Compound; Case; Functional; Remark; Shortest bond from adsorbate N to surface Ti [Å]
BuNH2 adsorbed on TiN(111), with a full layer of O in the places of the next N; coverage 1.08 per nm², intact; vdW-DF2; "an idealized termination; a bond of the surface opens"; 2.19